Simulation summary

With r2SCAN+rVV10, we obtain for P63/mmc Ti3SiC2(10-12) on F-43m ErNiSb(110) a minimum interfacial distance of 1.88 angstrom and an interfacial dipole of 0.949 eV.
Calculations on a LaS (100) [Fm3̄m]/Bi₂SiO₅ (110) [Cmc2₁] stack with r2SCAN+rVV10 yield a minimum interfacial distance of 2.23 angstrom and an interfacial dipole of -0.0357 eV.
With r2SCAN+rVV10, we obtain for Im-3m Ta(110) on I-42d AgAlSe2(101), fit 2 a minimum interfacial distance of 2.60 angstrom and an interfacial dipole of 0.754 eV.
Calculations on an Al (100) [Fm3̄m]/RbF (100) [Fm3̄m] stack with r2SCAN+rVV10 yield a minimum interfacial distance of 3.34 angstrom and an interfacial dipole of 1.20 eV.
With r2SCAN+rVV10, we obtain for P21/m MoTe2(001) on R3m InSe(0001) a minimum interfacial distance of 3.82 angstrom and an interfacial dipole of -0.0917 eV.
With r2SCAN+rVV10, we obtain for a NbN (101̄0) [P6̄m2]/BP (100) [F4̄3m] stack a minimum interfacial distance of 1.44 angstrom and an interfacial dipole of 0.876 eV.
Calculations on a TbHg (110) [Pm3̄m]/BeP₂ (110) [C2/c] stack with r2SCAN+rVV10 yield a minimum interfacial distance of 2.66 angstrom and an interfacial dipole of -1.39 eV.
Calculations on an YZn (110) [Pm3̄m]/ThSiO₄ (110) [I4₁/amd] stack with r2SCAN+rVV10 yield a minimum interfacial distance of 2.17 angstrom and an interfacial dipole of 0.688 eV.
Calculations on a HfIr₃ (111) [Pm3̄m]/BeO (0001)B [P6₃mc] stack, lattice match 2 with r2SCAN+rVV10 yield a minimum interfacial distance of 2.24 angstrom and an interfacial dipole of 2.06 eV.
Calculations on a Zr (101̄1) [P6₃/mmc]/As₂SO₆ (001) [P2₁2₁2] stack with r2SCAN+rVV10 yield a minimum interfacial distance of 1.96 angstrom and an interfacial dipole of 0.283 eV.
Calculations on a Na (110) [Im3̄m]/Nb₂O₅ (100) [C2/c] stack, lattice match 2 with r2SCAN+rVV10 yield a minimum interfacial distance of 2.23 angstrom and an interfacial dipole of -1.94 eV.
With r2SCAN+rVV10, we obtain for a Co (0001) [P6₃/mmc]/ScAlO₃ (110) [Pnma] stack, lattice match 2 a minimum interfacial distance of 1.98 angstrom and an interfacial dipole of 0.798 eV.